First-principles data

| Compound | Theory | Shortest interatomic distance to Ru at the top of the lowest hopping barrier [Å] | Elevation above the unadsorbed surface's outermost atom at the activated state of the easiest hop [Å] | Bader charge in the transition state (TS) of the easiest hop [e] | abs(μ_spin) on the adatom (Hirshfeld, easiest-hop saddle) [μB] |
|---|---|---|---|---|---|
| isolated Ni adatom on Ru(0001) under 1.5% biaxial compressive strain | r2SCAN+rVV10 | 2.36 | 1.90 | 0.11 | 0.96 |